Simulation summary

* ordered CaS₀.₅Te₀.₅ (R3m, #160): PET-OMAD-S (machine-learned potential) E_form -1.59 eV/atom
* PtAs (P-3m1): PET-OMat-S (machine-learned potential) E_form -0.34 eV/atom
* Zr₄NiPd (P4/mmm, #123): GGA-PBEsol E_form -0.38 eV/atom
* TaCuGa₂ (P4/mmm, #123): HSE E_form -0.24 eV/atom
* NaAlSnO₄ (I4̄, #82): TM E_form -2.12 eV/atom
* K₂LiYI₆ (R3, #146): r²SCAN E_form -1.75 eV/atom
* CaAl2S4 (I422): PET-MAD-S 1.6 (machine-learned potential) E_form -1.63 eV/atom
* TiSi₅Mo₂Ru₄ (I4/mmm, #139): PET-OMAD-S (machine-learned potential) E_form -0.64 eV/atom
* Zr₄AgZn (P4/mmm, #123): MACE-MPA-0 (machine-learned potential) E_form -0.15 eV/atom
* TiSiC₂ (P3m1, #156): LDA E_form -0.09 eV/atom
* Rb₂SiF₂Cl₄ (C2/m, #12): GGA-PBEsol E_form -2.14 eV/atom
* CaRuCdH6 (Cm): rev-vdW-DF2 E_form -0.31 eV/atom